Simulation summary

Within PBEsol, tetragonal WIr<sub>2</sub>Co [I4/mmm] (spins up-up-down-down) is found to have a density of states within about 0.4 eV of the Fermi energy of 0.919 states/eV per atom, a largest atomic spin magnetic moment of 1.002 μ_B and an energy referenced to the solution from a parallel initial spin alignment of 15.22 meV per Co atom.
Within HISS, rhombohedral Ba<sub>2</sub>PtCu [R3m] (-2.25% biaxial strain in the (0001) plane) is found to have a density of states within about 0.2 eV of the Fermi energy of 0.779 states/eV per atom, an average Fermi velocity of 3.758 10⁵ m/s, a strain energy E<sub>s</sub> of 9.634 meV per atom and a mean in-plane stress σ<sub>∥</sub> (positive = tensile) of -1.810 GPa.
orthorhombic V<sub>2</sub>MoO<sub>8</sub> [Cmm2] was studied in r2SCAN, where its reciprocal of the direction-averaged inverse hole effective mass equals 1.941 mₑ and its median ħω of optical transitions equals 4.804 eV.
AgCN [R3m] was studied in r²SCAN+D3(BJ), where its average electron effective mass equals 0.58 mₑ.
Na2TlCl5 [I4mm] was studied in LDA, where its softest optical mode frequency at q = 0 (negative if unstable) equals -53.16 1/cm.
Within HSE06, ScTaMoIr [F-43m] is found to have a V/N of 16 A^3/atom.
AgAlGeS4 [I-4] was studied in HSE06+BSE, where its lowest direct exciton binding energy equals 0.458 eV, its spectral reflectance at 589 nm equals 19.54 % and its index of refraction n for 589 nm light equals 2.585.
Ba2SrIn3Si3H3 [R3] was studied in HSE12, where its calculated E<sub>gap</sub> equals 1.1 eV.